DFT results

r2SCAN+rVV10 run on GeAsSe (001) [Pnna]/CaWO4 (001) [I41/a] stack finished: interfacial work of separation = 0.335 J m⁻², shortest distance across the interface = 3.07 angstrom, interfacial dipole shift = -0.264 eV
r2SCAN+rVV10 run on Ti (10-10) [P63/mmc]/CaB2O4 (001) [Pbcn] stack, fit 2 finished: shortest distance across the interface = 1.92 angstrom, interfacial dipole shift = 1.38 eV
r2SCAN+rVV10 run on CuInSe2 (110) [I-42d]/CdTe (110) [F-43m] stack finished: interfacial work of separation = 0.329 J m⁻², shortest distance across the interface = 2.70 angstrom, interfacial dipole shift = 0.387 eV
r2SCAN+rVV10 with HSE06 band edges run on P63mc BeO(0001)A on P-3m1 BaMg2Sb2(0001), fit 2 finished: valence band offset ΔEv (positive if lower in BaMg2Sb2) = -4.81 eV, conduction band offset ΔEc (positive if lower in BaMg2Sb2) = 3.62 eV
r2SCAN+rVV10 run on In (101)/TiO2 (001) (anatase type) interface finished: interfacial distance = 1.63 angstrom
r2SCAN+rVV10 with HSE06 band edges run on WSSe on MgAl2Se4 (remark: this method failed a lab check: barrier for holes) finished: valence band offset ΔEv (positive if lower in WSSe) = -0.163 eV
r²SCAN run on Ga2AsSb (110)–Bi interface finished: energy per unit interface area = 0.443 J m⁻²
r2SCAN+rVV10 run on InGaAs2 (001) [P-4m2] [zincblende (100)]/Te (10-10) [P3121] stack finished: interfacial work of separation = 0.710 J m⁻², shortest distance across the interface = 2.66 angstrom, interfacial dipole shift = -0.303 eV
r2SCAN+rVV10 run on Hf3Si2 (110) [P4/mbm]/BaZnF4 (010) [Cmc21] stack finished: shortest distance across the interface = 2.05 angstrom, interfacial dipole shift = 1.33 eV
r2SCAN+rVV10 with HSE06 band edges run on I4/mmm Ca2ZnN2(001) on C2/m Sb2AsS2(20-1) finished: valence band offset ΔEv (positive if lower in Sb2AsS2) = 0.0225 eV, conduction band offset ΔEc (positive if lower in Sb2AsS2) = 1.01 eV
r2SCAN+rVV10 run on monolayer ZrNCl/Cu (111) interface finished: unrelaxed work of separation W_sep = 0.354 J m⁻², interlayer distance = 3.03 angstrom, WF of the contact = 5.01 eV, vacuum level change (sheet-covered minus bare surface) = -0.264 eV
r2SCAN+rVV10 run on C2/m Sr2Ru3O10(10-1) on Fm-3m Pd(100) finished: interfacial work of separation = 2.06 J m⁻², shortest distance across the interface = 1.95 angstrom, Φ(Sr2Ru3O10) − Φ(Pd) = 0.800 eV